First-principles data

1. Cu6Ge [R-3m]: MACE-MPA-0 (machine-learned potential) lowest optical phonon at the zone centre (negative if imaginary) 76.86 cm⁻¹
2. PbMgSSe [R3m], uniaxial strain ∥ [0001]: +1.2%: GGA-PBEsol (remark: doubtful) static dielectric constant 40.3
3. Ti2PtS4Se2 [Cm]: r2SCAN+D3(BJ) formation energy -1.11 eV/atom
4. Co8Fe [I4/mmm], uniaxial strain ∥ [110]: -1%: EAM (force field) energy relative to the unstrained cell 0.074 meV/atom, uniaxial stress, positive in tension -0.544 GPa
5. InRu2Pa [Fm-3m]: PET-MAD-S 1.6 (machine-learned potential) bulk modulus 159 GPa
6. RbAsS3 [Immm]: PET-MAD-S 1.6 (machine-learned potential) lowest optical phonon at the zone centre (negative if imaginary) 27.40 cm⁻¹
7. NbOBr2 [C2/m]: PBEsol+DMFT largest lasting moment of a d shell in the paramagnet 0.000 μB, largest instantaneous moment of a d shell 1.487 μB
8. ordered Sn0.5Ge0.5S0.5Se1.5 [P3m1], +2.4% biaxial strain parallel to (0001): BEEF-vdW volume 27.0 Å³/atom
9. ordered Sc0.4Ga0.2Al0.4N [I-4m2]: PET-OMat-S+D3(BJ) (machine-learned potential) volume 12.1 Å³/atom
10. GaInO3 [Cmc21], -1% biaxial strain parallel to (010): HSE06+D3 lattice constant a 3.216 Å, lattice constant b 15.33 Å, lattice constant c 5.106 Å, density 6.138 g/cm³, mean distance to the nearest neighbour 1.901 Å, shortest distance from In to its first shell of neighbours 2.102 Å
11. Ni3Mo [Pm-3n]: DFT-LDA (remark: doubtful: it includes the strain energy of another functional's geometry) formation energy -0.07 eV/atom
12. PdPt6Fe5 [Cmmm], ferromagnetic order: GGA-PBEsol calculated band gap 0.00 eV
13. Ni3Pt2Co2 [Cm]: HISS density of states within about 0.2 eV of the Fermi level 0.258 states/eV per atom, spin polarisation near the Fermi level -13.49 %, largest spin moment on one atom 2.405 μB
14. W2Co2Ni3 [Cmmm]: r2SCAN+rVV10 (remark: doubtful: it includes the strain energy of another functional's geometry) formation energy 0.13 eV/atom
15. Rh5PdCe2B2 [I4/mmm]: MACE-MPA-0 (machine-learned potential) shear modulus (Hill average) 53.57 GPa, Young's modulus (Hill average) 146.5 GPa, elastic constant C11 267.9 GPa, elastic constant C12 162.0 GPa, elastic constant C13 125.8 GPa, elastic constant C33 290.8 GPa
16. Fe3CrSe4 [P-43m]: MACE-MPA-0 (machine-learned potential) formation energy -0.18 eV/atom
17. PtCa2O4 [Cmmm]: MACE-MPA-0 (machine-learned potential) formation energy -2.19 eV/atom
18. Na3LuCl6 [R3]: HSE06+BSE (remark: doubtful) binding energy of the lowest direct exciton 1.954 eV, energy of the lowest bright exciton 5.009 eV, refractive index at 589 nm with excitons 1.786
19. ordered NaSi0.75Ge0.25 [Pmm2], -0.5% biaxial strain parallel to (010): DFT-LDA density of states within about 0.2 eV of the Fermi level 0.263 states/eV per atom
20. In4Se3 [R-3m]: r²SCAN density 6.280 g/cm³, mean distance to the nearest neighbour 2.891 Å, lattice constant a 4.128 Å, lattice constant c 37.42 Å, mean distance from the In site to its first shell of neighbours 2.948 Å
21. 1T-SiTe2, uniaxial strain ∥ [1-100]: +1.2%: rVV10 density of states within about 0.2 eV of the Fermi level 0.533 states/eV per atom, mean Fermi velocity 4.785 10⁵ m/s, energy relative to the unstrained cell 0.802 meV/atom, uniaxial stress, positive in tension 0.583 GPa
22. SnRh6Mo [P4/mmm]: TPSS density of states within about 0.2 eV of the Fermi level 0.604 states/eV per atom
23. ZrSn2Se6 [P-31m]: r2SCAN+D3(BJ) lattice constant a 6.633 Å, lattice constant c 6.279 Å, density 5.571 g/cm³, mean distance to the nearest neighbour 2.711 Å
24. Bi2Sc6SbTe3 [C2/m]: r²SCAN mean distance from the Te site to its 6 nearest neighbours 2.994 Å